Compound	Space group	System	Theory	Remark	Result
GeS2 (010)	Fdd2, #43	film 20.7 angstroms in thickness	optPBE-vdW	doubtful: it includes the strain energy of another functional's geometry	surface energy 0.35 J/m²
Mg2Zn4Se4TeS	Cm	-	DFT (PBEsol)	-	Poisson's ratio (Hill average) 0.329; longitudinal speed of sound in a polycrystal 4.380 km/s; transverse speed of sound in a polycrystal 2.210 km/s; elastic Debye temperature 255.9 K